DFT results

1. Ti6NiNa2N9 (C2/m): r2SCAN meta-GGA G 86 GPa, tensile modulus 223 GPa
2. InBiO3 (C2/c): r2SCAN meta-GGA G 45 GPa, tensile modulus 114 GPa
3. L12 Pt3Co: r2SCAN meta-GGA G 97 GPa, tensile modulus 257 GPa
4. Au3PdAg12Te6Cl2 (R32): r2SCAN+rVV10 G 8.9 GPa, tensile modulus 25.2 GPa
5. Fe4ZrSi2 (Pnnm): r2SCAN meta-GGA G 76 GPa, tensile modulus 194 GPa
6. FeCuLu2O5 (P-6m2): r2SCAN+U G 46 GPa, tensile modulus 126 GPa
7. W4TaC5 (R3m): r2SCAN meta-GGA G 228 GPa, tensile modulus 571 GPa
8. Sn7GaNa (P31): r2SCAN+rVV10 G 22 GPa, tensile modulus 57 GPa
9. TcNiLa2O6 (P21/c): r2SCAN meta-GGA G 72 GPa, tensile modulus 190 GPa
10. La2Co3 (Cmce): r2SCAN meta-GGA G 15 GPa, tensile modulus 41 GPa
11. WO2Cl2 (Pmc21): r2SCAN+U+rVV10 G 19 GPa, tensile modulus 47 GPa
12. Ba3Fe6O6(AsO3)2(AsO4)2 (P-1): r2SCAN+U G 21 GPa, tensile modulus 52 GPa
13. CoMn (P4/nmm): r2SCAN meta-GGA G 86 GPa, tensile modulus 212 GPa
14. Sc4FeMn3Cu4Lu4O20 (P1): r2SCAN+U G 50 GPa, tensile modulus 135 GPa
15. GaCo4 (R-3m): r2SCAN meta-GGA G 85 GPa, tensile modulus 221 GPa
16. Fe3O4 (Cmcm): r2SCAN+U G 80 GPa, tensile modulus 211 GPa [experiment: Fe3O4 (cubic, Fd-3m): Young's modulus 230 GPa (polycrystal, 293 K); Fe3O4 (magnetite, inverse spinel, Fd-3m): shear modulus 60.3 GPa (single crystal, VRH average from single-crystal constants, GHz ultrasonic interferometry)]